We ran PET-OMat-S (machine-learned potential) on CrAuTe2 [R-3m] and found that its elastic constant C44 is 7.75 GPa, its Poisson's ratio (Hill average) is 0.350, its longitudinal speed of sound in a polycrystal is 3.110 km/s, its transverse speed of sound in a polycrystal is 1.495 km/s and its elastic Debye temperature is 163.4 K.

We ran PET-OMat-S (machine-learned potential) on Al2B5N7 [R3m] and found that its elastic constant C44 is 175.4 GPa, its Poisson's ratio (Hill average) is 0.197 and its Vickers hardness (empirical estimate) is 32.61 GPa.

When AgNi2La2 [P4/mbm] is calculated with SevenNet-0 (machine-learned potential), the elastic constant C44 is 12.21 GPa, the Poisson's ratio (Hill average) is 0.411, the longitudinal speed of sound in a polycrystal is 3.481 km/s, the transverse speed of sound in a polycrystal is 1.352 km/s and the elastic Debye temperature is 163.9 K.

When HgS [C2] is calculated with r2SCAN+D3(BJ), the elastic constant C44 is 18.68 GPa and the Poisson's ratio (Hill average) is 0.247.

We ran PET-OMat-S (machine-learned potential) on Ga3Co4Ge [P4/mmm] and found that its elastic constant C44 is 70.37 GPa, its Poisson's ratio (Hill average) is 0.370, its longitudinal speed of sound in a polycrystal is 5.011 km/s, its transverse speed of sound in a polycrystal is 2.277 km/s and its elastic Debye temperature is 332.8 K.

When Fe4Pt5 [I4/mmm] is calculated with MEAM (force field), the elastic constant C44 is 85.43 GPa, the Poisson's ratio (Hill average) is 0.369, the longitudinal speed of sound in a polycrystal is 4.448 km/s, the transverse speed of sound in a polycrystal is 2.024 km/s and the elastic Debye temperature is 284.1 K.

When AuMn2N [R-3m] is calculated with PET-OMat-S (machine-learned potential), the elastic constant C44 is 66.69 GPa, the Poisson's ratio (Hill average) is 0.315, the longitudinal speed of sound in a polycrystal is 4.478 km/s, the transverse speed of sound in a polycrystal is 2.325 km/s and the elastic Debye temperature is 339.2 K.

When Ga3Pd2Ca3Ge [P-62m] is calculated with PET-OMAD-S (machine-learned potential), the elastic constant C44 is 36.18 GPa, the Poisson's ratio (Hill average) is 0.306, the longitudinal speed of sound in a polycrystal is 4.176 km/s, the transverse speed of sound in a polycrystal is 2.208 km/s and the elastic Debye temperature is 271.2 K.

We ran MACE-MPA-0 (machine-learned potential) on CuZrHf4 [P4/mmm] and found that its elastic constant C44 is 61.75 GPa, its Poisson's ratio (Hill average) is 0.320, its longitudinal speed of sound in a polycrystal is 3.733 km/s, its transverse speed of sound in a polycrystal is 1.920 km/s and its elastic Debye temperature is 233.0 K.

When NiPt5Fe4 [P4/mmm] is calculated with PET-OMat-S (machine-learned potential), the elastic constant C44 is 166.8 GPa, the Poisson's ratio (Hill average) is 0.276, the longitudinal speed of sound in a polycrystal is 5.191 km/s, the transverse speed of sound in a polycrystal is 2.887 km/s and the elastic Debye temperature is 406.7 K.

We ran r2SCAN on Al4Co5Ti [P4/mmm] (remark: doubtful) and found that its elastic constant C44 is 139.1 GPa, its Poisson's ratio (Hill average) is 0.251, its longitudinal speed of sound in a polycrystal is 7.067 km/s, its transverse speed of sound in a polycrystal is 4.077 km/s and its elastic Debye temperature is 593.0 K.

When ordered Ta1.5Nb1.5Pt [R32] is calculated with PET-OMAD-S (machine-learned potential), the elastic constant C44 is 107.1 GPa, the Poisson's ratio (Hill average) is 0.320, the longitudinal speed of sound in a polycrystal is 4.688 km/s, the transverse speed of sound in a polycrystal is 2.412 km/s and the elastic Debye temperature is 313.4 K.

When Zr4TiN5 [R-3m] is calculated with PET-OMat-S (machine-learned potential), the elastic constant C44 is 160.2 GPa and the Poisson's ratio (Hill average) is 0.263.

We ran PET-OMat-S (machine-learned potential) on GaCu3Mg2 [P63/mmc] and found that its elastic constant C44 is 42.77 GPa and its Poisson's ratio (Hill average) is 0.263.

We ran SevenNet-l3i5 (machine-learned potential) on LiRbGeF6 [P312] and found that its elastic constant C44 is 14.25 GPa, its Poisson's ratio (Hill average) is 0.290, its longitudinal speed of sound in a polycrystal is 3.864 km/s, its transverse speed of sound in a polycrystal is 2.102 km/s and its elastic Debye temperature is 275.9 K.

When GaRh2Sc4 [R-3m] is calculated with PET-MAD-S 1.6 (machine-learned potential), the elastic constant C44 is 50.34 GPa, the Poisson's ratio (Hill average) is 0.322, the longitudinal speed of sound in a polycrystal is 5.195 km/s, the transverse speed of sound in a polycrystal is 2.664 km/s and the elastic Debye temperature is 332.4 K.

We ran rVV10 on Ca2SCl2 [R-3m] and found that its elastic constant C44 is 9.22 GPa and its Poisson's ratio (Hill average) is 0.268.

When RaPo3 [P4/mbm] is calculated with PET-MAD-S 1.6 (machine-learned potential), the elastic constant C44 is 16.30 GPa, the Poisson's ratio (Hill average) is 0.277, the longitudinal speed of sound in a polycrystal is 2.389 km/s, the transverse speed of sound in a polycrystal is 1.326 km/s and the elastic Debye temperature is 127.3 K.

We ran MACE-MPA-0 (machine-learned potential) on RhFe4Zr5 [P4/mmm] and found that its elastic constant C44 is 36.53 GPa, its Poisson's ratio (Hill average) is 0.339, its longitudinal speed of sound in a polycrystal is 4.978 km/s, its transverse speed of sound in a polycrystal is 2.456 km/s and its elastic Debye temperature is 323.4 K.

When KAgC2 [P4/mmm] is calculated with r2SCAN, the elastic constant C44 is 2.24 GPa and the Poisson's ratio (Hill average) is 0.293.

We ran SevenNet-0 (machine-learned potential) on HfZnCu2S4 [P-42m] and found that its elastic constant C44 is 25.39 GPa, its Poisson's ratio (Hill average) is 0.375, its longitudinal speed of sound in a polycrystal is 4.337 km/s, its transverse speed of sound in a polycrystal is 1.940 km/s and its elastic Debye temperature is 239.3 K.

When IrRu9 [P-6m2] is calculated with GFN1-xTB (tight binding), the elastic constant C44 is 117.2 GPa and the Poisson's ratio (Hill average) is 0.233.

We ran PET-OMat-S (machine-learned potential) on CuAgSc4 [P4/mmm] and found that its elastic constant C44 is 44.87 GPa, its Poisson's ratio (Hill average) is 0.310, its longitudinal speed of sound in a polycrystal is 4.734 km/s, its transverse speed of sound in a polycrystal is 2.486 km/s and its elastic Debye temperature is 300.2 K.

When SnAu2Sr3 [P4/mmm] is calculated with PET-OMat-S (machine-learned potential), the elastic constant C44 is 19.33 GPa, the Poisson's ratio (Hill average) is 0.319, the longitudinal speed of sound in a polycrystal is 2.721 km/s, the transverse speed of sound in a polycrystal is 1.404 km/s and the elastic Debye temperature is 150.6 K.